Q: What does PET-OMAD-S (machine-learned potential) give for Ga3N2As in I-4m2 (-4.5% biaxial strain in the (100) plane)?
A: The energy relative to the unstrained cell is 32.91 meV/atom and the mean in-plane stress, positive in tension is -8.828 GPa.

Experiment gives CdS (greenockite, P63mc) a formation enthalpy of -161.9 kJ/mol (298.15 K).
Task: estimate the PBE+D4 result for rock-salt CdS (started as rocksalt).
Answer: formation energy -0.64 eV/atom

Task: estimate the MS2 result for a 2D slab of GaSe (on the lattice of GaTe).
Answer: calculated smallest direct gap 1.093 eV

Task: estimate the PET-MAD-S 1.6 (machine-learned potential) result for Mg2MoC2F in P-6m2.
Answer: lowest optical phonon at the zone centre (negative if imaginary) 18.24 cm⁻¹